DFT results

Within DFT-r2SCAN, an In atom (bonded to 5 O; 2.68 Å from the defect) at interstitial H (charge +1; as a hydroxyl; nearest metals Zn at 2.4 Å, Zn at 2.4 Å, In at 2.7 Å, In at 2.7 Å and In at 2.7 Å) in amorphous InGaZnO4 of low density (5.24 g/cm³) (remark: not checked against measurements; a learned potential made the glass; without the cell's charged background, about 0.2 eV higher per unit of positive charge; with the core hole its sign may differ) is found to have an initial-state In 1s binding-energy shift (relative to its element's mean in the defect-free film) of -0.35 eV and an initial-state In 1s binding-energy shift (relative to the same atom without the defect) of -0.01 eV.